Simulation summary

DFT (r2SCAN) gives an O atom (bonded to 3 In and 1 Zn; 3.02 Å from the defect) at an O vacancy with one H 3.3 Å away (charge -1; as H on metal; the missing O was bonded to 2 Ga and 1 Zn; the metals nearest to the vacant site are Ga at 1.6 Å, In at 2.0 Å, Ga at 2.2 Å, Zn at 3.3 Å and In at 3.7 Å) in amorphous In-Ga-Zn-O (In:Ga:Zn = 10:1:1) (remark: such values missed their lab check; a learned potential made the glass; it may ionize in a larger cell; metals trap two of the electrons, and in HSE06 such forms are almost never as stable as charge +1; includes a lasting rearrangement of the glass) a ¹⁷O quadrupole coupling constant (C_Q) of -1.57 MHz and a η (EFG) of 0.16.

LAK on r2SCAN geometries predicts that an O atom (bonded to 3 In and 1 Zn; 3.75 Å from the defect) at interstitial H (charge -1; as H on metal; nearest metals In at 1.8 Å, Zn at 2.1 Å, Ga at 2.7 Å, Zn at 3.1 Å and Ga at 3.5 Å) in amorphous In-Ga-Zn-O (In:Ga:Zn = 3:2:1) (remark: such values missed their lab check; a learned potential made the glass; usually not the lowest form at this charge) has a ¹⁷O quadrupole coupling constant (C_Q) of 2.33 MHz.

HSE06 on r2SCAN geometries predicts that an O atom (bonded to 1 Ga and 2 Zn; 3.73 Å from the defect) at an O vacancy with one H 2.0 Å away (charge -1; as H on metal; the missing O was bonded to 3 Ga; the metals nearest to the vacant site are Ga at 1.2 Å, Ga at 1.5 Å, Ga at 2.9 Å, Ga at 3.3 Å and Ga at 3.5 Å) in amorphous Ga-Zn-O with Ga:Zn = 5:1 (remark: such values missed their lab check; a learned potential made the glass; metals trap two of the electrons; includes a lasting rearrangement of the glass) has a ¹⁷O quadrupole coupling constant (C_Q) of 4.31 MHz.

HSE06 on r2SCAN geometries gives an O atom (bonded to 1 In and 2 Ga; 3.28 Å from the defect) at an O vacancy holding two H (charge +2; as one H on metal and a hydroxyl; the missing O was bonded to 1 In and 2 Ga; nearest metals Ga at 1.9 Å, In at 1.9 Å, Ga at 3.1 Å, Ga at 3.2 Å and Ga at 3.6 Å) in amorphous In-Ga-Zn-O (In:Ga:Zn = 2:3:1) (remark: such values missed their lab check; a learned potential made the glass; includes a lasting rearrangement of the glass; the sign means little, as η is near 1) a ¹⁷O quadrupole coupling constant (C_Q) of -2.96 MHz.

DFT (r2SCAN) gives an O atom (bonded to 2 Ga and 2 Zn; 3.14 Å from the defect) at an O vacancy with one H 2.5 Å away (charge -1; as H on metal; the missing O was bonded to 1 Ga and 2 Zn; the metals nearest to the vacant site are Ga at 1.6 Å, Zn at 1.7 Å, Zn at 2.2 Å, Ga at 2.9 Å and Ga at 3.3 Å) in amorphous Ga-Zn-O with Ga:Zn = 1:1 (remark: such values missed their lab check; a learned potential made the glass; metals trap two of the electrons; the sign means little, as η is near 1) a ¹⁷O quadrupole coupling constant (C_Q) of 2.97 MHz and a η (EFG) of 0.95.

HSE06 on r2SCAN geometries predicts that an O atom (bonded to 2 In and 1 Ga; 3.39 Å from the defect) at interstitial H (charge -1; as H on metal; nearest metals In at 1.8 Å, In at 2.0 Å, Ga at 3.1 Å, Ga at 3.5 Å and Ga at 3.7 Å) in amorphous In-Ga oxide (In:Ga = 1:1) (remark: such values missed their lab check; a learned potential made the glass; usually not the lowest form at this charge) has a ¹⁷O quadrupole coupling constant (C_Q) of 5.72 MHz.

HSE06 on r2SCAN geometries predicts that an O atom (bonded to 2 Ga and 1 Zn at 1.82 to 2.03 Å) (the lower in coupling of 2 such) in amorphous Ga-Zn-O with Ga:Zn = 2:1 (defect-free quenched configuration #3) (remark: such values missed their lab check; a learned potential made the glass; the sign means little, as η is near 1) has a ¹⁷O quadrupole coupling constant (C_Q) of -5.35 MHz.

HSE06 on r2SCAN geometries predicts that an O atom (bonded to 1 In and 3 Zn; 3.07 Å from the defect) at interstitial H (charge -1; as a hydroxyl; nearest metals Zn at 2.6 Å, In at 2.6 Å, In at 2.9 Å, In at 2.9 Å and In at 3.0 Å) in amorphous In-Ga-Zn-O (In:Ga:Zn = 2:1:2) (remark: such values missed their lab check; a learned potential made the glass; it may ionize in a larger cell; metals trap two of the electrons, and in HSE06 such forms are almost never as stable as charge +1) has a ¹⁷O quadrupole coupling constant (C_Q) of -3.14 MHz.

HSE06 on r2SCAN geometries gives an O atom (bonded to 3 Ga; 3.26 Å from the defect) at interstitial H (charge -1; as a hydroxyl; nearest metals Ga at 2.4 Å, Ga at 2.5 Å, Ga at 2.7 Å, Ga at 3.3 Å and Ga at 3.3 Å) in amorphous-phase Ga2O3 (remark: such values missed their lab check; a learned potential made the glass; metals trap two of the electrons; includes a lasting rearrangement of the glass) a ¹⁷O quadrupole coupling constant (C_Q) of 6.11 MHz.

HSE06 on r2SCAN geometries gives an O atom (bonded to 1 In, 1 Ga and 1 Zn; 3.46 Å from the defect) at an O vacancy (charge 0; the missing O was bonded to 1 In, 1 Ga and 1 Zn; nearest metals Zn at 1.5 Å, In at 1.6 Å, Ga at 2.6 Å, Ga at 3.3 Å and In at 3.7 Å) in amorphous InGaZnO4 (cooled at 3 K/ps) (remark: such values missed their lab check; a learned potential made the glass) a ¹⁷O quadrupole coupling constant (C_Q) of 5.90 MHz.

LAK on r2SCAN geometries predicts that an O atom (of a hydroxyl; neighbours Ga at 2.08 Å (which has 5 O), Ga at 2.12 Å (5 O), In at 2.28 Å (3 O); H at 0.974 Å; 0.97 Å from the defect) at interstitial H (charge -1; as a hydroxyl; nearest metals Ga at 2.4 Å, Ga at 2.5 Å, In at 2.5 Å, Ga at 3.3 Å and Ga at 3.5 Å) in amorphous In-Ga-Zn-O (In:Ga:Zn = 1:4:1) (remark: such values missed their lab check; a learned potential made the glass; the structure isn't a minimum in HSE06; metals trap two of the electrons, and in HSE06 such forms are almost never as stable as charge +1; includes a lasting rearrangement of the glass) has a ¹⁷O quadrupole coupling constant (C_Q) of -6.89 MHz and a η (EFG) of 0.12.

HSE06 on r2SCAN geometries gives an O atom (neighbours Ga at 1.88 Å (which has 5 O), Ga at 1.90 Å (5 O), Ga at 1.97 Å (4 O); 2.43 Å from the defect) at interstitial H (charge -1; as H on metal; nearest metals Ga at 1.6 Å, Ga at 1.7 Å, Ga at 2.7 Å, Ga at 3.1 Å and Ga at 3.1 Å) in amorphous In-Ga oxide (In:Ga = 1:5) (remark: such values missed their lab check; a learned potential made the glass; usually not the lowest form at this charge) a ¹⁷O quadrupole coupling constant (C_Q) of 5.94 MHz and a η (EFG) of 0.40.

DFT (r2SCAN) gives an O atom (bonded to 2 Ga and 1 Zn; 1.67 Å from the defect) at interstitial H (charge -1; as a hydroxyl; nearest metals Zn at 2.4 Å, Zn at 2.5 Å, Zn at 2.5 Å, Ga at 2.5 Å and Zn at 2.9 Å) in amorphous In-Ga-Zn oxide (In:Ga:Zn = 1:1:2) (remark: such values missed their lab check; a learned potential made the glass; it may ionize in a larger cell; metals trap two of the electrons, and in HSE06 such forms are almost never as stable as charge +1) a ¹⁷O quadrupole coupling constant (C_Q) of 4.43 MHz and a η (EFG) of 0.38.

DFT (r2SCAN) gives an O atom (bonded to 4 In at 2.08 to 2.28 Å) in amorphous In-Zn-O with In:Zn = 2:1 (defect-free quenched configuration #3) (remark: such values missed their lab check; a learned potential made the glass) a ¹⁷O quadrupole coupling constant (C_Q) of -1.60 MHz and a η (EFG) of 0.43.

DFT (r2SCAN) predicts that an O atom (bonded to 3 In and 1 Zn at 2.04 to 2.16 Å) in amorphous In-Ga-Zn-O (In:Ga:Zn = 3:1:1) (defect-free quenched configuration #7) (remark: such values missed their lab check; a learned potential made the glass) has a ¹⁷O quadrupole coupling constant (C_Q) of 2.76 MHz and a η (EFG) of 0.42.

LAK on r2SCAN geometries predicts that an O atom (bonded to 2 In and 2 Ga; 3.59 Å from the defect) at an O vacancy holding two H (charge +2; as one H on metal and a hydroxyl; the missing O was bonded to 2 In and 2 Ga; nearest metals Ga at 1.8 Å, In at 2.4 Å, Ga at 2.4 Å, In at 2.4 Å and Ga at 3.4 Å) in amorphous In-Ga oxide (In:Ga = 3:1) (remark: such values missed their lab check; a learned potential made the glass) has a ¹⁷O quadrupole coupling constant (C_Q) of -1.89 MHz.

HSE06 on r2SCAN geometries predicts that an O atom (bonded to 3 In and 1 Zn; 2.93 Å from the defect) at interstitial H (charge +1; as a hydroxyl; nearest metals In at 2.4 Å, In at 2.6 Å, Zn at 2.8 Å, In at 2.8 Å and In at 2.8 Å) in amorphous In-Zn-O with In:Zn = 5:1 (remark: such values missed their lab check; a learned potential made the glass) has a ¹⁷O quadrupole coupling constant (C_Q) of -1.67 MHz.

DFT (r2SCAN) gives an O atom (bonded to 2 In and 1 Ga; 3.93 Å from the defect) at interstitial H (charge -1; as H on metal; nearest metals In at 1.8 Å, In at 2.0 Å, Zn at 2.5 Å, Zn at 2.7 Å and In at 2.9 Å) in amorphous In-Ga-Zn-O (In:Ga:Zn = 5:1:3) (remark: such values missed their lab check; a learned potential made the glass; usually not the lowest form at this charge) a ¹⁷O quadrupole coupling constant (C_Q) of 3.90 MHz and a η (EFG) of 0.28.

HSE06 on r2SCAN geometries gives an O atom (bonded to 1 In and 2 Ga; 2.97 Å from the defect) at interstitial H (charge +1; as a hydroxyl; nearest metals Zn at 2.4 Å, Zn at 2.5 Å, In at 2.5 Å, Ga at 2.7 Å and In at 2.7 Å) in amorphous In-Ga-Zn-O (In:Ga:Zn = 2:1:3) (remark: such values missed their lab check; a learned potential made the glass; includes a lasting rearrangement of the glass) a ¹⁷O quadrupole coupling constant (C_Q) of 5.16 MHz.

DFT (r2SCAN) predicts that an O atom (bonded to 2 Ga and 1 Zn; to 2 Ga and 2 Zn without the defect; 2.92 Å from the defect) at an O vacancy holding one H (charge +1; as H on metal; the missing O was bonded to 2 Ga and 1 Zn; nearest metals Ga at 1.7 Å, Zn at 2.0 Å, Ga at 2.9 Å, Zn at 3.1 Å and Ga at 3.4 Å) in amorphous Ga-Zn oxide (Ga:Zn = 1:5) (remark: such values missed their lab check; a learned potential made the glass; the sign means little, as η is near 1) has a ¹⁷O quadrupole coupling constant (C_Q) of 4.24 MHz and a η (EFG) of 0.96.

LAK on r2SCAN geometries gives an O atom (bonded to 1 Ga and 3 Zn; 3.20 Å from the defect) at an O vacancy (charge +2; the missing O was bonded to 1 In, 1 Ga and 2 Zn; nearest metals Zn at 2.1 Å, Zn at 2.3 Å, Ga at 2.3 Å, In at 2.6 Å and Ga at 2.9 Å) in amorphous In-Ga-Zn-O (In:Ga:Zn = 1:1:4) (remark: such values missed their lab check; a learned potential made the glass) a ¹⁷O quadrupole coupling constant (C_Q) of -2.63 MHz.

HSE06 on r2SCAN geometries predicts that an O atom (bonded to 2 In and 1 Zn; 2.70 Å from the defect) at an O vacancy holding one H (charge -1; as H on metal; the missing O was bonded to 3 In and 1 Zn; nearest metals In at 1.6 Å, In at 2.0 Å, Zn at 2.3 Å, In at 2.7 Å and In at 3.6 Å) in amorphous In-Zn-O with In:Zn = 1:3 (remark: such values missed their lab check; a learned potential made the glass; it may ionize in a larger cell; metals trap two of the electrons, and in HSE06 such forms are almost never as stable as charge +1; the sign means little, as η is near 1) has a ¹⁷O quadrupole coupling constant (C_Q) of 3.14 MHz.

HSE06 on r2SCAN geometries predicts that an O atom (bonded to 1 In and 2 Ga; 3.53 Å from the defect) at an O vacancy holding one H (charge +1; as H on metal; the missing O was bonded to 1 In and 2 Ga; nearest metals Ga at 1.8 Å, Ga at 1.9 Å, In at 2.1 Å, Ga at 3.0 Å and Ga at 3.3 Å) in amorphous In-Ga oxide (In:Ga = 1:2) (remark: such values missed their lab check; a learned potential made the glass) has a ¹⁷O quadrupole coupling constant (C_Q) of 5.57 MHz.

HSE06 on r2SCAN geometries gives an O atom (bonded to 2 Ga and 1 Zn; 3.90 Å from the defect) at interstitial H (charge -1; as a hydroxyl; nearest metals Zn at 2.4 Å, Ga at 2.4 Å, Ga at 2.6 Å, Ga at 2.8 Å and Zn at 3.1 Å) in amorphous In-Ga-Zn-O (In:Ga:Zn = 1:3:6) (remark: such values missed their lab check; a learned potential made the glass; metals trap two of the electrons, and in HSE06 such forms are almost never as stable as charge +1) a ¹⁷O quadrupole coupling constant (C_Q) of 5.50 MHz.

DFT (r2SCAN) predicts that an O atom (bonded to 4 In; 3.27 Å from the defect) at an O vacancy holding one H (charge -1; as H on metal; the missing O was bonded to 4 In; nearest metals In at 1.5 Å, In at 2.1 Å, In at 2.2 Å, In at 2.5 Å and Zn at 3.7 Å) in amorphous In-Ga-Zn oxide (In:Ga:Zn = 5:1:6) (remark: such values missed their lab check; a learned potential made the glass; it may ionize in a larger cell; metals trap two of the electrons, and in HSE06 such forms are almost never as stable as charge +1) has a ¹⁷O quadrupole coupling constant (C_Q) of 2.28 MHz and a η (EFG) of 0.37.

HSE06 on r2SCAN geometries predicts that an O atom (bonded to 1 In and 3 Zn; 3.11 Å from the defect) at an O vacancy holding one H (charge +1; as H on metal; the missing O was bonded to 4 Zn; nearest metals Zn at 1.9 Å, Zn at 1.9 Å, Zn at 2.1 Å, Zn at 2.6 Å and Zn at 3.2 Å) in amorphous In-Zn-O with In:Zn = 1:5 (remark: such values missed their lab check; a learned potential made the glass; the sign means little, as η is near 1) has a ¹⁷O quadrupole coupling constant (C_Q) of 2.07 MHz.

DFT (r2SCAN) gives an O atom (bonded to 4 Zn; 2.96 Å from the defect) at an O vacancy (charge +2; the missing O was bonded to 4 Zn; nearest metals Zn at 1.9 Å, Zn at 2.1 Å, Zn at 2.4 Å, Zn at 3.0 Å and Zn at 3.3 Å) in amorphous Ga-Zn-O with Ga:Zn = 1:2 (remark: such values missed their lab check; a learned potential made the glass; the sign means little, as η is near 1) a ¹⁷O quadrupole coupling constant (C_Q) of 0.78 MHz and a η (EFG) of 1.

HSE06 on r2SCAN geometries predicts that an O atom (bonded to 3 In and 1 Ga; 2.59 Å from the defect) at an O vacancy (charge +2; the missing O was bonded to 1 In and 2 Ga; nearest metals Ga at 2.1 Å, In at 2.2 Å, Ga at 2.6 Å, Ga at 2.8 Å and In at 3.6 Å) in amorphous In-Ga oxide (In:Ga = 2:1) (remark: such values missed their lab check; a learned potential made the glass; includes a lasting rearrangement of the glass) has a ¹⁷O quadrupole coupling constant (C_Q) of 3.61 MHz.

DFT (r2SCAN) gives an O atom (bonded to 3 In; 3.35 Å from the defect) at interstitial H (charge -1; as H on metal; nearest metals In at 1.8 Å, In at 2.0 Å, In at 3.1 Å, In at 3.2 Å and In at 3.2 Å) in amorphous-phase In2O3 (remark: such values missed their lab check; a learned potential made the glass; usually not the lowest form at this charge) a ¹⁷O quadrupole coupling constant (C_Q) of 5.73 MHz and a η (EFG) of 0.74.

DFT (r2SCAN) predicts that an O atom (bonded to 2 In and 2 Zn; 3.92 Å from the defect) at interstitial H (charge -1; as H on metal; nearest metals Zn at 1.7 Å, Zn at 1.8 Å, In at 2.9 Å, Zn at 3.0 Å and Zn at 3.2 Å) in amorphous In-Zn oxide (In:Zn = 1:2) (remark: such values missed their lab check; a learned potential made the glass; usually not the lowest form at this charge) has a ¹⁷O quadrupole coupling constant (C_Q) of -2.87 MHz and a η (EFG) of 0.86.

HSE06 on r2SCAN geometries predicts that an O atom (bonded to 3 In and 1 Zn at 1.95 to 2.32 Å) in amorphous In-Zn-O with In:Zn = 1:1 (defect-free quenched configuration #5) (remark: such values missed their lab check; a learned potential made the glass) has a ¹⁷O quadrupole coupling constant (C_Q) of 3.16 MHz.